DFT results

r²SCAN predicts that a threefold-coordinated Si atom (C_3≡Si•) near the interface of SiO<sub>2</sub> on polar 4H-SiC faces (0.8 Å into the 4H-SiC from interface 1, the Si face, (0001), of 4H-SiC against SiO2, total charge 0, reaction: Si-H + H2O → Si-OH + H2) (remark: one path at one site in one model; only H's modes are counted; not checked against measurements) has a forward-barrier shift from zero-point motion with hydrogen of -0.173 eV, a forward-barrier shift from zero-point motion with deuterium of -0.122 eV, a zero-point contribution to the barrier of the back reaction with hydrogen of 0.045 eV, a zero-point energy correction to the reverse barrier for deuterium of 0.032 eV, a ZPE correction to ΔE<sub>rxn</sub> with ordinary hydrogen (protium) of -0.218 eV and a reaction-energy shift from zero-point motion for ²H of -0.154 eV. r2SCAN+rVV10 gives a regular B-N bond near the interface of h-BN on monolayer MoS2 (1.8 Å into the h-BN from interface 1, total charge 0, reaction: among the atoms of B-N + H2, a step that breaks H-H and forms B-H and N-H) (remark: one path at one site in one model; a more direct path may be much lower; an end point may not be fully relaxed; may include a change elsewhere in the stack; only H's modes are counted; not checked against measurements) a forward-barrier shift from zero-point motion with hydrogen of 0.008 eV, a forward-barrier shift from zero-point motion with deuterium of 0.005 eV, a zero-point contribution to the barrier of the back reaction with hydrogen of -0.162 eV, a zero-point energy correction to the reverse barrier for deuterium of -0.114 eV, a ZPE correction to ΔE<sub>rxn</sub> with ordinary hydrogen (protium) of 0.169 eV and a reaction-energy shift from zero-point motion for ²H of 0.120 eV. r²SCAN gives regular Ga-O bond near the a-Al<sub>2</sub>O<sub>3</sub>/a-In<sub>3</sub>GaZn<sub>2</sub>O<sub>8</sub> interface (0.4 Å into the amorphous Al2O3 from interface 1, total charge 0, reaction: Ga-O + NH3 → Ga-NH2 + H-O) (remark: one path at one site in one model; a doubtful saddle; no saddle lies above both ends; the products have a lower arrangement; only H's modes are counted; not checked against measurements) a forward-barrier shift from zero-point motion with hydrogen of -0.035 eV, a forward-barrier shift from zero-point motion with deuterium of -0.024 eV, a zero-point contribution to the barrier of the back reaction with hydrogen of 0.000 eV, a zero-point energy correction to the reverse barrier for deuterium of 0.000 eV, a ZPE correction to ΔE<sub>rxn</sub> with ordinary hydrogen (protium) of -0.035 eV and a reaction-energy shift from zero-point motion for ²H of -0.024 eV. r²SCAN gives a near-interface N dangling bond back-bonded to three Ga atoms in Al<sub>2</sub>O<sub>3</sub>/Al<sub>0.25</sub>Ga<sub>0.75</sub>N(0001) (1.0 Å into the Al0.25Ga0.75N from interface 2, the N face, (000-1), of Al0.25Ga0.75N against Al2O3, total charge +1, reaction: among the atoms of N-H + H on an anion, a step that breaks N-H and O-H and forms N-H and O-H) (remark: one path at one site in one model; a more direct path may be much lower; a higher saddle may be missing; only H's modes are counted; not checked against measurements) a forward-barrier shift from zero-point motion with hydrogen of -0.038 eV, a forward-barrier shift from zero-point motion with deuterium of -0.027 eV, a zero-point contribution to the barrier of the back reaction with hydrogen of -0.038 eV, a zero-point energy correction to the reverse barrier for deuterium of -0.027 eV, a ZPE correction to ΔE<sub>rxn</sub> with ordinary hydrogen (protium) of 0.000 eV and a reaction-energy shift from zero-point motion for ²H of 0.000 eV.